Formula	Space group	Functional	ΔE_f [eV/atom]
PbZrN2	#166	r2SCAN+SOC	-0.7
Cu2ZnSi2	C2/m	RPA@r2SCAN	0.1